| Crystal | Symmetry | observed | Functional | Theoretical band gap [eV] |
|---|---|---|---|---|
| Mg2Te3Zn | Cc, no. 9 | - | an optimally tuned hybrid with spin-orbit coupling | 3.37 |
| ordered AuAlTe1.5Se0.5 | C2, no. 5 | - | HSE06 | 1.14 |
| CO2 | P42/mnm | - | rev-vdW-DF2 | 6.43 |
| Zn3(BO3)2 | P-1 | - | HSE06 | 4.85 |
| Sr2AlO3Br | P21/c | - | HSE06 | 5.09 |
| CuMg2Zn | Fm-3m, no. 225 | - | r2SCAN | 0.00 |
| tetragonal chromium monoboride | - | CrB (orthorhombic, Bf type, Cmcm): band gap = 0 eV (metallic, no gap) | r2SCAN | 0.00 |
| α-NaFeO2-type SrHfN2 | R-3m | - | an optimally tuned hybrid with spin-orbit coupling | 1.04 |
| NaAg7Ga8Se8S8 | P1 | - | r²SCANh | 1.98 |
| double perovskite strontium aluminum tantalate | - | - | DD-r²SCANH with spin-orbit coupling | 6.23 |
| Zr8Ge7MoO32 | I-4 | - | HSE06 | 2.92 |
| Cu2SSiTe3Zn | Cm, no. 8 | - | HSE06 | 1.11 |
| Be2P4PbSn | I-4, no. 82 | - | r²SCANh | 0.89 |
| CaGeO5Zr | P-1, no. 2 | - | DD-RSH-CAM with spin-orbit coupling | 7.28 |
| lanthanum oxytelluride | I4/mmm, no. 139 | - | HSE06 | 2.82 |
| FeReSi | Pm, no. 6 | - | r2SCAN | 0.00 |